First-principles data

Compound & Space group & Case & Theory & Remark & Surface energy relative to the bulk and H2 molecules [J/m²] \\
\hline
(111)-oriented diamond-cubic Ge surface & Fd-3m & 13.1 Å layer with hydrogen surface passivation & GGA-PBE & doubtful: it includes the strain energy of another functional's geometry & 0.205 \\
(11-20)-oriented ordered Sn0.25Si0.25Ge0.5 surface & R3m & 6.3 Å layer with hydrogen surface passivation & MACE-MPA-0 (machine-learned potential) & - & 0.225 \\
zinc-blende SiGe & F-43m & (110) surface, 5.9 Å film, hydrogen-capped & MACE-MPA-0 (machine-learned potential) & - & 0.174 \\
Ge3Si & P3m1 & (11-20) surface, 11.9 Å film, hydrogen-capped & GGA-PBEsol & - & 0.320 \\
(110)-oriented beta-SiC surface & - & 10.8 Å layer with hydrogen surface passivation & WC & doubtful: it includes the strain energy of another functional's geometry & -0.088 \\
(110)-oriented c-Si surface & - & 7.7 Å layer with hydrogen surface passivation & MACE-MPA-0 (machine-learned potential) & - & 0.034 \\
(110)-oriented zinc-blende Si0.5Sn0.5 surface & - & 12.7 Å layer with hydrogen surface passivation & PET-OMAD-S (machine-learned potential) & - & 0.305 \\
(100)-oriented ordered Ge0.25Si0.75 surface & P2/m & 6.4 Å layer with hydrogen surface passivation & GGA-PBE & - & 0.185 \\